Simulation summary

crystal	symmetry	case	theory	remark	result
CrB-type manganese monoboride	-	+3% biaxial strain parallel to (001)	DFT-PBEsol	-	DOS near EF (about ±0.2 eV) 0.584 states/eV per atom; mean Fermi velocity ⟨vF⟩ 2.805 10⁵ m/s; spin polarization near EF 19.10 %; maximum local spin moment 1.700 μB; strain-induced change in total energy 22.75 meV atom⁻¹; mean in-plane stress (negative in compression) 14.63 GPa
MnCo3Fe2Ni2	P-4m2	-	HSE12s	not the ground state	DOS near EF (about ±0.2 eV) 0.362 states/eV per atom; spin polarization near EF -53.93 %; maximum local spin moment 3.859 μB
PbCdSTe	I-4m2	-	r2SCAN+rVV10	-	DOS near EF (about ±0.2 eV) 0.053 states/eV per atom
face-centered cubic niobium	-	-	AM05	-	DOS near EF (about ±0.2 eV) 1.469 states/eV per atom; mean Fermi velocity ⟨vF⟩ 5.222 10⁵ m/s
TaWIrRh5	Amm2	-	DFT-r2SCAN	-	DOS near EF (about ±0.2 eV) 0.559 states/eV per atom; arithmetic mean of the Voigt and Reuss shear moduli 159.6 GPa; modulus of elasticity (Hill average) 408.8 GPa; Hill-averaged Poisson ratio 0.281; polycrystalline P-wave velocity 5.800 km s⁻¹; transverse sound velocity vt of the polycrystalline aggregate 3.202 km s⁻¹
NbTiMoS6	P3m1	-	r2SCAN+rVV10	-	DOS near EF (about ±0.2 eV) 0.427 states/eV per atom
Ti3V2N4	C2/m	at 16 GPa	SOGGA	-	DOS near EF (about ±0.2 eV) 0.257 states/eV per atom
MoMnSe4	C2/m	lattice parameters set to CrMnSe4 values	rev-vdW-DF2	-	DOS near EF (about ±0.2 eV) 0.712 states/eV per atom; spin polarization near EF -15.84 %; maximum local spin moment 2.807 μB
MnNi5Ga4	P4/mmm	-	DFT-PBEsol	-	DOS near EF (about ±0.2 eV) 0.526 states/eV per atom; spin polarization near EF -8.25 %; maximum local spin moment 3.381 μB
MnAu2Sn	Fm-3m	uniaxial ε_[111] = +1.5%, ε⊥ = 0	DFT-PBEsol	-	DOS near EF (about ±0.2 eV) 0.311 states/eV per atom; mean Fermi velocity ⟨vF⟩ 8.008 10⁵ m/s; spin polarization near EF -38.61 %; maximum local spin moment 3.919 μB; E_MAE (easy axis > 0) 0.030 meV atom⁻¹; magnetocrystalline anisotropy energy density (positive for an easy axis) 0.264 MJ/m³
Ca2Ir2Pb	Immm	-	SCAN	-	DOS near EF (about ±0.2 eV) 0.448 states/eV per atom
tantalum trisulfide	Cmcm	-	HSE06+D3(BJ)	-	DOS near EF (about ±0.2 eV) 0.199 states/eV per atom
CdO	Fm-3m	-4.5% uniaxial strain along [001], other dimensions held	vdW-DF3-opt2	-	DOS near EF (about ±0.2 eV) 0.144 states/eV per atom; strain-induced change in total energy 20.86 meV atom⁻¹; applied uniaxial stress (σ > 0 for tension) -12.05 GPa
La2Ir4GeSi3	P-4m2	-3.6% biaxial strain in the (001) plane, other dimensions held	DFT-r2SCAN	doubtful	DOS near EF (about ±0.2 eV) 0.512 states/eV per atom
Ta2W3Mo2	R-3m	-	WC	-	DOS near EF (about ±0.2 eV) 0.422 states/eV per atom
InGaAsSb	P4/mmm	at 1 GPa	optB88-vdW	-	DOS near EF (about ±0.2 eV) 0.613 states/eV per atom; mean Fermi velocity ⟨vF⟩ 7.716 10⁵ m/s